* β-Si3N4(0001) with 6.0 NH2 and 6.0 NH per nm², after adding 5.3 HCl per nm², one impact of a neutral 25 eV Ar atom, incident along the normal, on a line that passes 1.56 Å from Cl 2.5 Å above the top and 0.60 Å from H 0.7 Å above the top, slab at 0 K: r2SCAN molecular dynamics (remark: not checked against measurements; one trajectory, not a mean) final kinetic energy of the scattered Ar atom 1.29 eV, E_out/Ein for reflected Ar 5.2 %, final polar angle of the scattered Ar atom relative to the surface normal 27 deg, angle between the incident and final velocities of the scattered Ar 153 deg
* α-quartz SiO2(0001) with 9.7 geminal silanols/nm² and 2.8 added HF/nm², one impact of a neutral 25 eV Ar atom, incident along the normal, on a line that passes 1.49 Å from H 2.4 Å above the top and 1.65 Å from O 1.6 Å above the top, slab at 0 K: r2SCAN molecular dynamics (remark: not checked against measurements; the total energy wasn't well conserved; one trajectory, not a mean) final kinetic energy of the scattered Ar atom 1.02 eV, E_out/Ein for reflected Ar 4.1 %, kinetic energy of the H2O (loose before the impact) ejected from the front (the lower of its 2 distinct values) 0.19 eV, kinetic energy of the H2O (loose before the impact) ejected from the front (the higher of its 2 distinct values) 0.33 eV, rotational and vibrational kinetic energy of the H2O (loose before the impact) ejected from the front (as it comes clear, the lower of its 2 distinct values) 0.07 eV, rotational and vibrational kinetic energy of the H2O (loose before the impact) ejected from the front (as it comes clear, the higher of its 2 distinct values) 0.14 eV
* silicon (100) (clean p(2×2) buckled-dimer starting surface, added fluorine coverage 13.5 nm⁻²), one impact of a neutral 25 eV Ar atom, incident along the normal, aimed at a point 0.1 Å from the highest atom, which is F, on a line that passes 0.10 Å from F 1.0 Å above the top and 1.01 Å from Si 0.2 Å below the top, slab at 0 K: r2SCAN molecular dynamics (remark: not checked against measurements; the slab is thin for this impact; one trajectory, not a mean) final kinetic energy of the scattered Ar atom 0.84 eV, E_out/Ein for reflected Ar 3.4 %, final polar angle of the scattered Ar atom relative to the surface normal 11 deg, angle between the incident and final velocities of the scattered Ar 169 deg
* substrate-free graphene, one impact of a neutral 25 eV Ar atom, incident along the normal, aimed at a point 0.1 Å from the highest C atom, on a line that passes 0.10 Å from C at the top and 1.36 Å from C at the top, slab at 0 K: r2SCAN molecular dynamics (remark: not checked against measurements; one trajectory, not a mean) final kinetic energy of the scattered Ar atom 1.48 eV, E_out/Ein for reflected Ar 5.9 %, final polar angle of the scattered Ar atom relative to the surface normal 0 deg, angle between the incident and final velocities of the scattered Ar 180 deg
* fluorinated monoclinic HfO2(-111), with 18.3 F per nm², after adding 3.1 HF per nm², one impact of a neutral 25 eV Ar atom, incident along the normal, aimed at a point 0.1 Å from the highest Hf atom, on a line that passes 0.82 Å from F 1.7 Å above the top and 0.10 Å from Hf at the top, slab at 0 K: RPBE molecular dynamics (remark: not checked against measurements; one trajectory, not a mean) final kinetic energy of the scattered Ar atom 5.75 eV, E_out/Ein for reflected Ar 23.0 %
* bare W(110), one impact of a neutral 35 eV Ar atom, incident along the normal, aimed at a point 0.1 Å from the middle of the widest gap between the top atoms, on a line that passes 1.57 Å from W at the top and 1.73 Å from W at the top, slab at 0 K: r2SCAN molecular dynamics (remark: one trajectory, not a mean) final kinetic energy of the scattered Ar atom 6.35 eV, E_out/Ein for reflected Ar 18.1 %, final polar angle of the scattered Ar atom relative to the surface normal 4 deg, angle between the incident and final velocities of the scattered Ar 176 deg